Calculated properties

loss of the neutral Me-amd ligand on electron-impact ionization of Sn(OH)(Me-amd) vapor, giving Sn(OH)⁺ and 2 e⁻, Me-amd: N,N'-dimethylacetamidinato
functional: CCSD(T)//ωB97X-D3(BJ)
remark: not checked against measurements
thermochemical onset at 0 K: 10.30 eV

bare NiSi(010), in the setting Pnma, whose b is the shortest axis, surface Ni atom (bonded to 4 Si, and to C and Pt of the adsorbate; 0.3 Å above the adsorbate-free surface's top heavy atom) beside reacted Pt(MeCp)Me3 (split into C2H6Pt (on Ni and Si), C6H7 (on Ni and Si) and CH3 (on Si)), coverage 0.89 per nm²
functional: r2SCAN ΔSCF on r2SCAN+rVV10 geometries
remark: its lab check passed, but had no case like this; the thin slab distorts; the surface is metastable, as it has a lower form; other products may be lower
Ni 2p3/2 relative binding energy (substrate line set to zero): -0.87 eV
ΔBE_initial(Ni 2p3/2) vs. substrate peak: -0.85 eV
Ni 2p3/2 core-level shift from the substrate line (final-state part only): -0.02 eV

thermal ALD of CoSi2 on Co/Si-terminated CoSi2(110) using Co(acac)3 followed by SiH2Cl2, doses: 10 Pa for 2 s then 100 Pa for 10 s, with 5 s purges, acac: acetylacetonate
functional: a mean-field microkinetic model on r2SCAN+rVV10//rev-vdW-DF2 (worse than guessing on published processes)
remark: this model missed its lab check; the model has no sink for the precursor's carbon, so any that stays limits growth; some by-products' volatility is assumed; saturation is unsure, as dense layers rebuild the surface; no growth of CoSi2, with solid C favoured; that may be false, as this functional puts deposition too far uphill
net growth per cycle (GPC) of Co at 100 °C: 0.00 atoms/nm²
net growth per cycle (GPC) of Si at 100 °C: 0.00 atoms/nm²
net growth per cycle (GPC) of Co at 200 °C: 0.00 atoms/nm²
net growth per cycle (GPC) of Si at 200 °C: 0.00 atoms/nm²
net growth per cycle (GPC) of Co at 300 °C: 0.00 atoms/nm²
net growth per cycle (GPC) of Si at 300 °C: 0.00 atoms/nm²

amorphous indium gallium oxide with an atomic In:Ga ratio of 1:2, Ga atom (bonded to 4 O; 3.93 Å from the defect) at interstitial H (charge -1; as H on metal; nearest metals Ga at 1.8 Å, In at 2.0 Å, In at 2.1 Å, Ga at 3.0 Å and Ga at 3.6 Å)
functional: r²SCAN
remark: such values missed their lab check; a learned potential made the glass; usually not the lowest form at this charge
gallium-71 quadrupolar coupling C_Q: 22.3 MHz
electric field gradient asymmetry parameter: 0.40

reaction (CH3)2NNH2* → N(CH3)2* + NH2* on Ru(0001) precovered with 1.9 (MeCp) per nm², surface cell area 1.59 nm²
functional: optB88-vdW//rev-vdW-DF2
remark: the same calculation in rev-vdW-DF2 missed its lab check on clean surfaces' barriers; the clean surface's cell may differ in width
TS energy shift, covered minus clean surface, gas-referenced: 0.46 eV

a 6-atom Sn cluster on 4H-SiC(0001), with one H on each top Si atom, lowest form found, unreacted with the surface
functional: rev-vdW-DF2
remark: the same calculation in r2SCAN+rVV10 missed its lab check; the program warned about an electronic state
cluster binding energy per atom with respect to atoms in vacuum (> 0 if bound): 2.73 eV

amorphous gallium zinc oxide with an atomic Ga:Zn ratio of 2:1, O atom (bonded to 3 Ga and 1 Zn; 3.16 Å from the defect) at an O vacancy (charge 0; the missing O was bonded to 3 Ga; nearest metals Ga at 1.3 Å, Ga at 1.8 Å, Ga at 2.9 Å, Zn at 3.4 Å and Ga at 3.5 Å)
functional: r²SCAN
remark: not checked against measurements; a learned potential made the glass; includes a lasting rearrangement of the glass; with the core hole its sign may differ
initial-state O 1s binding energy relative to the average for oxygen in the defect-free film: 0.25 eV
initial-state oxygen 1s core-electron binding energy minus that of the same atom without the defect: -0.19 eV

polar orthorhombic (Pca21) ZrO2 with Er on 6.25% of the cation sites and compensating vacancies on 1.56% of the O sites, (111) film, 0% biaxial strain, one Zr30Er2O63 SQS, lowest-barrier unconstrained switching path found, 32 f.u.
functional: HSE06 on r2SCAN+rVV10 geometries
remark: 4f levels left out
calculated bandgap (at the transition state): 5.26 eV

ZnTe (space group F-43m), Sb on Zn's site, net spin 1 μB at charge 0 and 0 μB at charge -1
functional: r²SCAN
remark: this method missed its lab check
trap level E_t − E_v (0/1-): 1.36 eV
trap depth E_c − E_t (0/1-): 0.44 eV

bond-breaking step MoO2Br2* → MoOBr2* + oxygen adatom on molybdenum (110) with a preadsorbed CO density of 10.7 nm⁻², surface cell area 1.12 nm²
functional: harmonic transition-state theory on optB88-vdW//rev-vdW-DF2
remark: the same calculation in rev-vdW-DF2 missed its lab check on clean surfaces' barriers; it may split as it lands; the saddle has no imaginary mode on a rigid slab; may be too fast, as any rise to the separated fragments isn't counted; further bonds break past the saddle
base-10 logarithm of the forward reaction rate constant in s⁻¹ at 200 °C: 5.9
base-10 logarithm of the forward reaction rate constant in s⁻¹ at 300 °C: 7.0
base-10 logarithm of the forward reaction rate constant in s⁻¹ at 400 °C: 7.7

wurtzite ZnO with Ca on 8.33% of the cation sites, (0001) film at +1% biaxial strain, one quasi-random Zn44Ca4O48 cell, uniform polarization reversal through the layered hexagonal structure
functional: r2SCAN+rVV10
V‡ per cation site: 22.55 Å³
c/a ratio at the transition state: 1.444
calculated bandgap (at the transition state): 1.71 eV

clean MgO(100) surface, surface Mg atom (bonded to 5 O, and to F of the adsorbate; 0.1 Å above the adsorbate-free surface's top heavy atom) beside reacted NF3 (split into FN (on Mg and O) and 2 × F (on Mg)), 0.71 nm⁻² coverage
functional: HSE06 ΔSCF on r2SCAN+rVV10 geometries
remark: its lab check passed, but had no case like this; its calibration, in a metal, may not carry over; other products may be lower
Mg 2p3/2 core-level binding energy (CLBE, from the surface's pre-adsorption vacuum level, aligned to one measured peak): 54.22 eV